Calculated properties

1. low-density amorphous InGaZnO<sub>4</sub> (4.75 g/cm³), O atom (bonded to 1 In and 2 Ga; 3.93 Å from the defect) at interstitial H (charge -1; as a hydroxyl; nearest metals Ga at 2.4 Å, In at 2.5 Å, Zn at 2.7 Å, In at 2.9 Å and In at 3.0 Å): LAK on r2SCAN geometries (remark: such values missed their lab check; a learned potential made the glass; metals trap two of the electrons, and in HSE06 such forms are almost never as stable as charge +1) quadrupole coupling C_Q of ¹⁷O 4.95 MHz
2. amorphous In-Ga oxide (In:Ga = 3:1), O atom (bonded to 3 In and 1 Ga; 3.26 Å from the defect) at interstitial H (charge +1; as a hydroxyl; nearest metals In at 2.6 Å, In at 2.6 Å, Ga at 2.8 Å, In at 2.8 Å and In at 3.2 Å): r²SCAN (remark: such values missed their lab check; a learned potential made the glass; includes a lasting rearrangement of the glass) quadrupole coupling C_Q of ¹⁷O -2.07 MHz, field-gradient asymmetry η 0.22
3. amorphous In-Zn oxide (In:Zn = 1:5), O atom (bonded to 4 Zn; 3.90 Å from the defect) at an O vacancy holding two H (charge +2; as one H on metal and a hydroxyl; the missing O was bonded to 3 In; nearest metals In at 2.1 Å, In at 2.2 Å, In at 2.9 Å, Zn at 3.5 Å and In at 3.6 Å): LAK on r2SCAN geometries (remark: such values missed their lab check; a learned potential made the glass) quadrupole coupling C_Q of ¹⁷O 1.93 MHz
4. a-InZnO (In:Zn = 1:2), O atom (bonded to 2 In and 2 Zn; 3.39 Å from the defect) at interstitial H (charge -1; as H on metal; nearest metals In at 1.9 Å, In at 1.9 Å, In at 3.1 Å, Zn at 3.1 Å and Zn at 3.2 Å): HSE06 on r2SCAN geometries (remark: such values missed their lab check; a learned potential made the glass; usually not the lowest form at this charge) quadrupole coupling C_Q of ¹⁷O 1.95 MHz
5. a-InZnO (In:Zn = 1:1), O atom (bonded to 3 In and 1 Zn; to 4 In and 1 Zn without the defect; 3.10 Å from the defect) at an O vacancy (charge +2; the missing O was bonded to 4 In; nearest metals In at 1.8 Å, In at 2.3 Å, In at 2.7 Å, In at 2.7 Å and In at 3.4 Å): r²SCAN (remark: such values missed their lab check; a learned potential made the glass; the structure isn't a minimum in HSE06; includes a lasting rearrangement of the glass) quadrupole coupling C_Q of ¹⁷O 5.21 MHz, field-gradient asymmetry η 0.48
6. amorphous In-Ga-Zn oxide (In:Ga:Zn = 2:1:3), O atom (bonded to 3 In and 1 Zn; 2.45 Å from the defect) at an O vacancy holding one H (charge -1; as H on metal; the missing O was bonded to 1 In and 2 Zn; nearest metals Zn at 1.9 Å, Zn at 2.2 Å, In at 2.4 Å, In at 2.8 Å and Zn at 3.1 Å): HSE06 on r2SCAN geometries (remark: such values missed their lab check; a learned potential made the glass; it may ionize in a larger cell; metals trap two of the electrons, and in HSE06 such forms are almost never as stable as charge +1) quadrupole coupling C_Q of ¹⁷O 2.98 MHz
7. amorphous In-Ga-Zn oxide (In:Ga:Zn = 1:2:1), O atom (bonded to 1 In, 2 Ga and 1 Zn at 1.85 to 2.49 Å), defect-free, quenched sample 3: r²SCAN (remark: such values missed their lab check; a learned potential made the glass) quadrupole coupling C_Q of ¹⁷O 2.22 MHz, field-gradient asymmetry η 0.69
8. In-Ga-Zn oxide (amorphous, 3:1:2 metal atomic ratio), O atom (bonded to 3 In and 1 Zn; 3.00 Å from the defect) at an O vacancy holding one H (charge +1; as H on metal; the missing O was bonded to 3 In; nearest metals In at 2.0 Å, In at 2.0 Å, In at 2.2 Å, Ga at 3.5 Å and Zn at 3.7 Å): r²SCAN (remark: such values missed their lab check; a learned potential made the glass; the sign means little, as η is near 1) quadrupole coupling C_Q of ¹⁷O 1.68 MHz, field-gradient asymmetry η 0.90
9. amorphous In-Ga-Zn oxide (In:Ga:Zn = 3:1:1), O atom (bonded to 4 In; 2.85 Å from the defect) at an O vacancy holding one H (charge +1; as H on metal; the missing O was bonded to 3 In; nearest metals In at 2.0 Å, In at 2.1 Å, In at 2.2 Å, In at 3.2 Å and Ga at 3.6 Å): LAK on r2SCAN geometries (remark: such values missed their lab check; a learned potential made the glass) quadrupole coupling C_Q of ¹⁷O 2.06 MHz
10. a-InGaO (In:Ga = 1:1), O atom (bonded to 2 In and 1 Ga at 1.82 to 2.21 Å), defect-free quenched configuration #4: LAK on r2SCAN geometries (remark: such values missed their lab check; a learned potential made the glass) quadrupole coupling C_Q of ¹⁷O 3.60 MHz
11. amorphous In-Ga-Zn oxide (In:Ga:Zn = 1:3:2), O atom (bonded to 3 Ga and 1 Zn; to 3 Ga without the defect; 2.60 Å from the defect) at an O vacancy holding two H (charge 0; as two H on metals; the missing O was bonded to 1 Ga and 3 Zn; nearest metals Ga at 1.8 Å, Zn at 2.0 Å, Zn at 2.2 Å, Zn at 2.2 Å and Ga at 3.0 Å): r²SCAN (remark: such values missed their lab check; a learned potential made the glass; the sign means little, as η is near 1) quadrupole coupling C_Q of ¹⁷O 2.80 MHz, field-gradient asymmetry η 0.99
12. a-InGaO (In:Ga = 1:5), O atom (bonded to 1 In and 2 Ga at 1.81 to 2.32 Å), defect-free quenched configuration #1: LAK on r2SCAN geometries (remark: such values missed their lab check; a learned potential made the glass) quadrupole coupling C_Q of ¹⁷O 4.69 MHz
13. In-Ga-Zn oxide (amorphous, 2:1:1 metal atomic ratio), O atom (bonded to 2 In and 2 Zn at 1.96 to 2.18 Å), defect-free quenched configuration #4: r²SCAN (remark: such values missed their lab check; a learned potential made the glass) quadrupole coupling C_Q of ¹⁷O 1.72 MHz, field-gradient asymmetry η 0.50
14. amorphous In-Ga-Zn oxide (In:Ga:Zn = 1:1:4), O atom (bonded to 4 Zn; 3.05 Å from the defect) at an O vacancy holding one H (charge +1; as H on metal; the missing O was bonded to 1 Ga and 2 Zn; nearest metals Zn at 1.9 Å, Ga at 1.9 Å, Zn at 2.3 Å, Zn at 3.5 Å and In at 3.6 Å): LAK on r2SCAN geometries (remark: such values missed their lab check; a learned potential made the glass) quadrupole coupling C_Q of ¹⁷O 1.27 MHz
15. In-Ga-Zn oxide (amorphous, 1:4:1 metal atomic ratio), O atom (bonded to 1 In and 2 Ga; 2.68 Å from the defect) at interstitial H (charge +1; as a hydroxyl; nearest metals In at 2.4 Å, Ga at 2.5 Å, Ga at 2.6 Å, Ga at 2.8 Å and Ga at 3.0 Å): HSE06 on r2SCAN geometries (remark: such values missed their lab check; a learned potential made the glass) quadrupole coupling C_Q of ¹⁷O 6.03 MHz
16. In-Ga-Zn oxide (amorphous, 4:2:3 metal atomic ratio), O atom (bonded to 1 In and 2 Zn; 3.61 Å from the defect) at interstitial H (charge +1; as a hydroxyl; nearest metals Ga at 2.4 Å, Zn at 2.5 Å, In at 2.5 Å, Zn at 2.7 Å and In at 2.7 Å): r²SCAN (remark: such values missed their lab check; a learned potential made the glass) quadrupole coupling C_Q of ¹⁷O 4.24 MHz, field-gradient asymmetry η 0.64
17. In-Ga-Zn oxide (amorphous, 5:1:3 metal atomic ratio), O atom (bonded to 1 In, 1 Ga and 2 Zn; 3.85 Å from the defect) at interstitial H (charge -1; as H on metal; nearest metals In at 2.0 Å, In at 2.1 Å, In at 2.3 Å, Zn at 2.8 Å and Ga at 3.4 Å): HSE06 on r2SCAN geometries (remark: such values missed their lab check; a learned potential made the glass; usually not the lowest form at this charge) quadrupole coupling C_Q of ¹⁷O 2.08 MHz
18. In-Ga-Zn oxide (amorphous, 2:2:1 metal atomic ratio), O atom (bonded to 2 In and 1 Ga at 1.85 to 2.14 Å), defect-free quenched configuration #7: LAK on r2SCAN geometries (remark: such values missed their lab check; a learned potential made the glass) quadrupole coupling C_Q of ¹⁷O 5.78 MHz
19. amorphous In2O3, O atom (bonded to 3 In; 3.32 Å from the defect) at an O vacancy holding one H (charge -1; as H on metal; the missing O was bonded to 3 In; nearest metals In at 1.4 Å, In at 1.9 Å, In at 2.3 Å, In at 3.1 Å and In at 3.8 Å): r²SCAN (remark: such values missed their lab check; a learned potential made the glass; metals trap two of the electrons, and in HSE06 such forms are almost never as stable as charge +1) quadrupole coupling C_Q of ¹⁷O 4.24 MHz, field-gradient asymmetry η 0.72
20. In-Ga-Zn oxide (amorphous, 1:3:6 metal atomic ratio), O atom (bonded to 1 Ga and 3 Zn; 3.42 Å from the defect) at an O vacancy holding two H (charge 0; as two H on metals; the missing O was bonded to 1 Ga and 3 Zn; nearest metals Ga at 1.9 Å, Zn at 2.0 Å, Zn at 2.0 Å, Zn at 2.3 Å and Ga at 3.4 Å): r²SCAN (remark: such values missed their lab check; a learned potential made the glass) quadrupole coupling C_Q of ¹⁷O 2.41 MHz, field-gradient asymmetry η 0.80
21. In-Ga-Zn oxide (amorphous, 2:3:1 metal atomic ratio), O atom (bonded to 2 Ga and 1 Zn; 3.95 Å from the defect) at interstitial H (charge -1; as H on metal; nearest metals Ga at 1.6 Å, Zn at 1.7 Å, Ga at 2.5 Å, Ga at 3.0 Å and In at 3.0 Å): r²SCAN (remark: such values missed their lab check; a learned potential made the glass; usually not the lowest form at this charge; includes a lasting rearrangement of the glass) quadrupole coupling C_Q of ¹⁷O 5.60 MHz, field-gradient asymmetry η 0.57
22. amorphous In-Ga-Zn oxide (In:Ga:Zn = 2:1:2), O atom (bonded to 2 In and 2 Zn; 2.47 Å from the defect) at an O vacancy holding two H (charge 0; as two H on metals; the missing O was bonded to 3 In and 1 Ga; nearest metals Ga at 1.9 Å, In at 2.3 Å, In at 2.6 Å, In at 2.6 Å and Ga at 3.3 Å): HSE06 on r2SCAN geometries (remark: such values missed their lab check; a learned potential made the glass; the sign means little, as η is near 1) quadrupole coupling C_Q of ¹⁷O 2.18 MHz
23. amorphous form of Ga<sub>2</sub>O<sub>3</sub>, O atom (bonded to 3 Ga at 1.85 to 1.95 Å), defect-free quenched configuration #4: r2SCAN with semicore states (remark: such values missed their lab check; a learned potential made the glass) quadrupole coupling C_Q of ¹⁷O 4.74 MHz
24. a-InZnO (In:Zn = 1:3), O atom (neighbours Zn at 1.86 Å (which has 4 O), Zn at 1.90 Å (4 O), Zn at 1.92 Å (4 O); 3.65 Å from the defect) at interstitial H (charge -1; as H on metal; nearest metals Zn at 1.7 Å, Zn at 1.7 Å, Zn at 2.5 Å, Zn at 2.7 Å and Zn at 2.8 Å): HSE06 on r2SCAN geometries (remark: such values missed their lab check; a learned potential made the glass; usually not the lowest form at this charge) quadrupole coupling C_Q of ¹⁷O 5.02 MHz, field-gradient asymmetry η 0.22
25. a-InGaO (In:Ga = 1:2), O atom (bonded to 1 In and 2 Ga; 3.22 Å from the defect) (the higher in coupling of 2 such) at an O vacancy holding one H (charge +1; as H on metal; the missing O was bonded to 1 In and 2 Ga; nearest metals Ga at 1.9 Å, Ga at 2.0 Å, In at 2.3 Å, In at 3.3 Å and Ga at 3.5 Å): HSE06 on r2SCAN geometries (remark: such values missed their lab check; a learned potential made the glass) quadrupole coupling C_Q of ¹⁷O 4.74 MHz
26. In-Ga-Zn oxide (amorphous, 1:1:2 metal atomic ratio), O atom (bonded to 1 In, 1 Ga and 2 Zn; 2.39 Å from the defect) at an O vacancy holding one H (charge -1; as H on metal; the missing O was bonded to 1 In, 1 Ga and 2 Zn; nearest metals In at 1.7 Å, In at 2.1 Å, Zn at 2.2 Å, Ga at 2.7 Å and Zn at 3.2 Å): r²SCAN (remark: such values missed their lab check; a learned potential made the glass; metals trap two of the electrons, and in HSE06 such forms are almost never as stable as charge +1; includes a lasting rearrangement of the glass) quadrupole coupling C_Q of ¹⁷O 3.22 MHz, field-gradient asymmetry η 0.35
27. amorphous In-Ga-Zn oxide (In:Ga:Zn = 4:1:1), O atom (bonded to 2 In, 1 Ga and 1 Zn; 3.08 Å from the defect) at an O vacancy holding one H (charge -1; as H on metal; the missing O was bonded to 4 In; nearest metals Ga at 1.7 Å, In at 1.7 Å, In at 1.8 Å, In at 3.2 Å and Zn at 3.6 Å): HSE06 on r2SCAN geometries (remark: such values missed their lab check; a learned potential made the glass; it may ionize in a larger cell; metals trap two of the electrons, and in HSE06 such forms are almost never as stable as charge +1; the sign means little, as η is near 1) quadrupole coupling C_Q of ¹⁷O 1.31 MHz
28. amorphous In-Ga-Zn oxide (In:Ga:Zn = 5:1:6), O atom (bonded to 3 In and 1 Zn; 3.14 Å from the defect) at an O vacancy (charge 0; the missing O was bonded to 2 In and 2 Zn; nearest metals Zn at 1.7 Å, In at 1.8 Å, In at 2.0 Å, Zn at 2.4 Å and Zn at 3.1 Å): LAK on r2SCAN geometries (remark: such values missed their lab check; a learned potential made the glass) quadrupole coupling C_Q of ¹⁷O -1.63 MHz